Calculated properties

At the DFT-r2SCAN level, Nb6ZnIn [Cmmm] shows a reflectance (450 nm) of 56 %, a reflectance (550 nm) of 61 %, a reflectance (633 nm) of 61 % and a reflectance (650 nm) of 61 %.

According to DFT-r2SCAN, rhombohedral La2Au2Zn15 [R-3m, rhombohedral] has a reflectance (450 nm) of 65 %, a reflectance (550 nm) of 66 %, a reflectance (633 nm) of 64 % and a reflectance (650 nm) of 64 %.

According to DFT-r2SCAN, rhombohedral Zr2CuZn16 [R3m, rhombohedral] has a reflectance (450 nm) of 51 %, a reflectance (550 nm) of 51 %, a reflectance (633 nm) of 55 % and a reflectance (650 nm) of 55 %.

At the DFT-r2SCAN level, VCrRuSi [F-43m] shows a reflectance (450 nm) of 60 %, a reflectance (550 nm) of 58 %, a reflectance (633 nm) of 51 % and a reflectance (650 nm) of 51 %.

According to r²SCAN+rVV10, tetragonal Bi2Cu2InO4Se2 [I4/mmm, tetragonal] has a reflectance (450 nm) of 24 %, a reflectance (550 nm) of 22 %, a reflectance (633 nm) of 21 % and a reflectance (650 nm) of 21 %.

At the DFT-r2SCAN level, orthorhombic WMoNi6 [Pmm2, orthorhombic] shows a reflectance (450 nm) of 66 %, a reflectance (550 nm) of 63 %, a reflectance (633 nm) of 62 % and a reflectance (650 nm) of 62 %.

At the DFT-r2SCAN level, orthorhombic CaLaSi3 [Cmcm, orthorhombic] shows a reflectance (450 nm) of 39 %, a reflectance (550 nm) of 38 %, a reflectance (633 nm) of 46 % and a reflectance (650 nm) of 47 %.

According to DFT-r2SCAN, monoclinic LaRuGa2 [P21/m, monoclinic] has a reflectance (450 nm) of 50 %, a reflectance (550 nm) of 54 %, a reflectance (633 nm) of 54 % and a reflectance (650 nm) of 53 %.